DFT results

With r²SCAN+rVV10, we obtain for C14H18CoN12O8 (P-1) an electrons per atom (filled shells, N 2p) of 3.0, a band centre from the valence band top (filled shells, N 2p) of -5.32 eV, an electrons per atom (filled shells, H 1s) of 0.5 and a band centre from the valence band top (filled shells, H 1s) of -7.38 eV.
With r²SCAN+rVV10, we obtain for CsH2TeCl8 (P-1) a nearest neighbours (H–Cl) of 1.30 Å, a nearest neighbours (Te–Cl) of 2.44 Å and a nearest neighbours (Cs–Cl) of 3.59 Å.
With r²SCAN+rVV10, we obtain for FrRb4I5 (R-3m) a hole mass (in the ab plane) of 3.0 m_e and a hole mass (along c) of 5.4 m_e.
With DFT (r2SCAN), we obtain for SrMgUO5 (C2/c) a hole mass (at 11° from the normal to the bc plane) of 1.2 m_e, a hole mass (along b) of 2.4 m_e and a hole mass (at 11° from c) of 8.4 m_e.
Calculations on MgScMoO4 (Imma) with r²SCAN+U yield an energy above hull of 13 meV/atom and a density of 4.54 g/cm³.
With r²SCAN+rVV10, we obtain for ZnAlSb2 (I-42d) a quadrupole coupling size (Al) of 0.684 MHz, a highest NQR line (Al) of 0.205 MHz, a field gradient Vzz (Sb) of 2.22 ×10²¹ V/m², a field gradient's asymmetry (Sb) of 0.56, a quadrupole coupling size (Sb) of 29.2 MHz and a highest NQR line (Sb) of 8.30 MHz.
Calculations on RbAgPuCl5 (C2/c) with r²SCAN+U yield an other spins edge below the valence band top of 0.66 eV and an other spins edge above the conduction band bottom of 1.56 eV.
With DFT (r2SCAN), we obtain for ZrSiSb2 (Pm) a states at Fermi level with spin-orbit coupling of 0.04 per eV per atom.